Within rev-vdW-DF2, Mo(111) with adsorbed CHCHCC is found to have a shortest adsorbate-to-substrate C–Mo bond distance of 2.07 Å, a longest intra-adsorbate C-C bond length of 1.47 Å and a C-H bond length of the adsorbed species of 1.10 Å.
the gas-phase dissociative electron attachment e⁻ + IrCp(CO)(SMe2) → IrCp(CO)⁻ + Me2S was studied in ωB97M-V//ωB97X-D3(BJ) (remark: not checked against measurements), where its thermochemical onset at 0 K equals 0.57 eV.
Within HSE06-D3(BJ)//r2SCAN+rVV10, the reaction SiH2(g) + Cl* → SiH2Cl* (insertion in a surface bond) at a surface Si atom on Cl-terminated Si(001)-(2×1) (2.36 nm² cell) (remark: not checked against measurements; a structure isn't fully relaxed) is found to have an energy change on going from the separated reactants to the product of -2.93 eV.
Within optB88-vdW//r2SCAN+rVV10, the reaction aniline → C6H6N* + H* (by C-H scission) on bare WC(0001), ending in W (0.88 nm² cell) (remark: r2SCAN+rVV10 missed its lab check on barriers) is found to have an activation energy from the adsorbed state of 1.29 eV and a transition-state energy relative to the separated reactants of -1.63 eV.
Within B2GP-PLYP-D3(BJ)//ωB97X-D3(BJ), the gas-phase dissociative ionization e⁻ + MoCp(NH2) → MoCp⁺ + NH2 + 2 e⁻ (remark: not checked against measurements) is found to have a thermochemical onset at 0 K of 10.05 eV.
A Ga atom (with a share of the trapped electrons; neighbours O at 1.92, 1.93 and 2.01 Å; nearest metal Zn at 2.44 Å; 1.61 Å from the defect) at an O vacancy (charge 0; the missing O was bonded to 1 Ga and 3 Zn; nearest metals Zn at 1.4 Å, Ga at 1.6 Å, Zn at 2.0 Å, Zn at 2.0 Å and Ga at 3.1 Å) in In-Ga-Zn oxide (amorphous, 1:3:2 metal atomic ratio) was studied in LAK on r2SCAN geometries (remark: such values missed their lab check; a learned potential made the glass; the sign means little, as η is near 1), where its ⁷¹Ga quadrupolar coupling constant C_Q equals -15.4 MHz and its EFG asymmetry parameter η equals 0.84.
Within DFT-r2SCAN, an As dangling bond (backed by two Ga and one As) near the interface of Al2O3 on As-terminated GaAs(001) (1.2 Å into the GaAs from interface 1, the upper As-terminated (001) face of GaAs against Al2O3, total charge 0, reaction: As• + H2 → As-H + H) (remark: one path at one site in one model; a route with other bond changes is lower; the released atom ends up bonded, not free; only H's modes are counted; not checked against measurements) is found to have a ZPE correction to the forward barrier (H) of -0.093 eV, a ZPE correction to E_a,fwd with D in place of H of -0.066 eV, a ZPVE correction to the reverse reaction barrier with H of -0.079 eV, a ZPE correction to the reverse activation energy (D) of -0.056 eV, a change in reaction energy due to zero-point energy, for hydrogen of -0.014 eV and a ZPE(final state) − ZPE(initial state), D isotope of -0.010 eV.
Within DFT-PBEsol, a substitutional indium impurity at the zinc site in zincite (ZnO) (charge +1) is found to have an on-site force constant of In along the softest direction of 16.2 eV/Å², an intermediate principal value of the onsite force-constant tensor Φ_ii of the indium atom of 18.5 eV/Å² and an on-site IFC of In (stiffest axis) of 18.5 eV/Å².
Within rev-vdW-DF2 on r2SCAN+rVV10 geometries, one W atom on free-standing monolayer 1H-WSe2 with one W vacancy (remark: the same calculation in r2SCAN+rVV10 missed its lab check) is found to have a binding energy at the global-minimum site with respect to the free atom, positive if bound of 14.00 eV and an energy at the most stable site relative to an adatom on the pristine sheet of -12.68 eV.
the decomposition of adsorbed Ir(CH3C(CH2)CH3)F5 to adsorbed IrF5 and CH3C(CH2)CH3 species on the Al/Ir-terminated (110) surface of IrAl was studied in RPBE//rev-vdW-DF2 (remark: this method puts whole depositions too far uphill), where its ΔE of reaction with adsorbates at infinite separation equals -0.45 eV.
The reaction triazole → C2H2N3* + H* (by N-H scission; triazole = 1,2,4-triazole) on clean W(110) (1.13 nm² cell) was studied in rev-vdW-DF2//r2SCAN+rVV10 (remark: not checked against measurements), where its energy change from isolated reactants to adsorbed products, surface annealed equals -2.51 eV.
Within DFT-r2SCAN, N_O in amorphous In-Zn oxide (In:Zn = 1:2) (at an O site originally bonded to Zn at 1.88 Å, In at 2.03 Å, In at 2.05 Å, Fermi level at the conduction band minimum, against ½N2 and ½O2) (remark: a learned potential made the glass; not checked against measurements, and a related check on crystals missed; a single hole may be bound too weakly; one site in one model) is found to have an E_f (q = 0) of 4.53 eV.
Within ωB97M-V/SMD//B3LYP-D4, Si-O scission by HO2⁻(aq) (no O-O scission in the anion, SiO2 modeled as the cluster SiF3-OSiH3) (3 further explicit waters, etchant at 1 mol/L, an alternative to the lowest path found, associative path) (remark: this method missed its lab check; rough, as a constrained structure stands in for a saddle) is found to have a ΔG‡ at 25 °C (maximum rise in G from the reactants or any prior minimum) of 64.1 kJ mol⁻¹.
the gas-phase dissociative ionization e⁻ + HfMe2 → HfMe⁺ + CH3 + 2 e⁻ was studied in ωB97M-V//ωB97X-D3(BJ) (remark: not checked against measurements; the spin-orbit correction may lower a closed shell slightly too much; spin-contaminated), where its thermochemical onset at 0 K equals 9.40 eV.
Within HSE06-D3(BJ)//r2SCAN+rVV10, the etch step *In + *OH + HI(g) → *In-I + H2O(g) (HI turning OH into H2O, with its I going to In) on amorphous InGaZnO4 with 6.9 OH per nm² (1.16 nm² cell) (remark: not checked against measurements; a better way to the gas may need less; one patch of a glass that a learned potential made; the surface is metastable, as it has a lower form) is found to have an energy to desorb the gaseous product of 0.46 eV.
Within DFT-HSE06, a Si dangling bond (backed by two C and one N) with added H near the interface of nitrided SiO2 on 4H-SiC(11-20) (0.7 Å into the 4H-SiC from interface 2) (remark: one site in one model; a lower structure may be missing; this method missed its lab check) is found to have a binding energy (positive if bound) relative to interstitial H 6.8 Å into the 4H-SiC (Fermi level at the VBM of 4H-SiC) of 0.86 eV, a binding energy (positive if bound) relative to interstitial H 6.8 Å into the 4H-SiC (Fermi level at mid-gap of 4H-SiC) of 3.83 eV and a binding energy (positive if bound) relative to interstitial H 6.8 Å into the 4H-SiC (Fermi level at the CBM of 4H-SiC) of 2.36 eV.